formula, symmetry, system, functional, remark, result
tetragonal TaP4, P4/mmm, "(101) surface plane, 10.8 Å thick film", r²SCAN, -, density of states N(E) averaged over approximately EF ± 0.2 eV 0.420 states/eV per atom
hexagonal TaWN2, P-6m2, "(11-20) surface plane, 4.4 Å thick film", DFT-LDA, -, density of states N(E) averaged over approximately EF ± 0.2 eV 0.815 states/eV per atom
trigonal ordered Sn0.25Ge0.75, P3m1, -, DFT-LDA, -, density of states N(E) averaged over approximately EF ± 0.2 eV 0.085 states/eV per atom
rock-salt zirconium nitride, -, "(001) surface plane, 4.6 Å thick film", DFT-LDA, -, density of states N(E) averaged over approximately EF ± 0.2 eV 0.494 states/eV per atom
orthorhombic AuCuIn, Cmcm, "(001) surface plane, 11.3 Å thick film", LDA (VWN), -, density of states N(E) averaged over approximately EF ± 0.2 eV 0.372 states/eV per atom
trigonal RhCo2, P-3m1, "(10-10) surface plane, 4.5 Å thick film", GGA-PBE, -, density of states N(E) averaged over approximately EF ± 0.2 eV 1.380 states/eV per atom; spin polarization ratio near the Fermi energy -47.74 %; largest on-site spin moment 1.952 Bohr magnetons
MnP-type palladium monosilicide, -, "(001) surface plane, 9.1 Å thick film", r2SCAN+rVV10+SOC, doubtful, density of states N(E) averaged over approximately EF ± 0.2 eV 0.426 states/eV per atom
Sn (tin), -, "(110)-oriented slab, t ≈ 10 Å, outermost Sn atoms replaced with Ge", GGA-PBE, -, density of states N(E) averaged over approximately EF ± 0.2 eV 0.633 states/eV per atom
Ba3Al2Si2, -, "(010)-oriented slab, film thickness ~10 Å", GGA-PBE, -, density of states N(E) averaged over approximately EF ± 0.2 eV 0.727 states/eV per atom
In (indium), -, "(0001)-oriented slab, t ≈ 14 Å, outermost In atoms replaced with Sn", DFT-LDA, -, density of states N(E) averaged over approximately EF ± 0.2 eV 0.565 states/eV per atom
Cu3Au-type LiAu3, -, "(111) surface plane, 9.2 Å thick film", GGA-PBEsol, doubtful, density of states N(E) averaged over approximately EF ± 0.2 eV 0.300 states/eV per atom
B2 ruthenium monosilicide, -, -, DFT-LDA, doubtful, density of states N(E) averaged over approximately EF ± 0.2 eV 0.125 states/eV per atom
TaW, -, "(100) film, about 10 Å thick", RPBE, -, density of states N(E) averaged over approximately EF ± 0.2 eV 1.228 states/eV per atom
monoclinic Al2Cu, C2/m, "(100) surface plane, 15.9 Å thick film", GGA-PBEsol, -, density of states N(E) averaged over approximately EF ± 0.2 eV 0.387 states/eV per atom
Mn2Fe3, -, "(001) film, about 13 Å thick ({310} on the underlying cubic axes), with Pd for the outermost Mn", GGA-PBEsol, -, density of states N(E) averaged over approximately EF ± 0.2 eV 1.164 states/eV per atom; spin polarization ratio near the Fermi energy 26.05 %; largest on-site spin moment 2.776 Bohr magnetons
Cu, -, "(001) film, about 7 Å thick, with Al for the outermost Cu", GGA-PBE, -, density of states N(E) averaged over approximately EF ± 0.2 eV 0.484 states/eV per atom